{"compound": "clean Mo(110) vs. a-Si₃N₄ bearing 4.3 NH₂/nm² and 4.3 NH/nm²", "system": "initial uptake of Mo(CO)6 after the inhibitor butylamine (100 Pa; a layer with a one-molecule gap in each cell wherever it stays), precursor pressure of 10 Pa", "method": "transition-state theory on optB88-vdW//r2SCAN+rVV10 (no better than guessing on published processes)", "remark": "r2SCAN+rVV10 missed its lab check on sticking probabilities; first steps on ideal surfaces, not a film's selectivity; one patch of a glass that a learned potential made; the slab has a lower form; this approach missed its lab check on selectivity; uptake on Si3N4 may be too low", "orders of magnitude by which uptake on Mo(110) is faster than on Si₃N₄ at 150 °C": -10.0}